Computed values

RPBE run on Sn2Cu3Ni3 (#6) finished: density of electronic states g(E) within roughly 0.2 eV on either side of the Fermi level = 0.513 states/eV per atom
PBE run on Bi2Cu3Ag3 (#25) finished: density of electronic states g(E) within roughly 0.2 eV on either side of the Fermi level = 0.386 states/eV per atom
PBEsol run on CuFeSe2 (R-3m), started as R-3m finished: density of electronic states g(E) within roughly 0.2 eV on either side of the Fermi level = 0.699 states/eV per atom, ⟨vF⟩ = 3.774 10⁵ m/s, DOS spin polarization near EF = -23.07 %, maximum site-projected spin moment = 2.561 μB
PBEsol run on Zn4Ni (#139) finished: density of electronic states g(E) within roughly 0.2 eV on either side of the Fermi level = 0.406 states/eV per atom
PBEsol run on VInSr2O6 (#123), in the Ba2InVO6 lattice finished: density of electronic states g(E) within roughly 0.2 eV on either side of the Fermi level = 0.087 states/eV per atom
r2SCAN run on WReO6 (P4/mmm) finished: density of electronic states g(E) within roughly 0.2 eV on either side of the Fermi level = 0.168 states/eV per atom
PBE run on PdAg2Cu3Sn2 (Pm), +4.5% shear strain between [010] and [001] finished: density of electronic states g(E) within roughly 0.2 eV on either side of the Fermi level = 0.304 states/eV per atom, energy relative to the unstrained structure = 3.178 meV/atom, τ = 1.387 GPa
PBEsol run on B2 TiCo (Pm-3m) finished: density of electronic states g(E) within roughly 0.2 eV on either side of the Fermi level = 1.020 states/eV per atom, ⟨vF⟩ = 3.246 10⁵ m/s, DOS spin polarization near EF = 20.27 %, maximum site-projected spin moment = 0.787 μB